hydroxylated m-HfO2(-111) with 2.3 terminal OH, 2.3 bridging OH and 2.3 H2O per nm², C atom (bonded to 3 H and C; C-C 1.49 Å) of intact adsorbed acetylacetone (enol), coverage 0.76 per nm²; PBEsol ΔSCF on r2SCAN+rVV10 geometries (remark: its lab check passed, but had no case like this; at best metastable, as a reacted form is lower); C 1s BE (vs. E_vac of the adsorbate-free surface, one-point calibration to experiment) 290.29 eV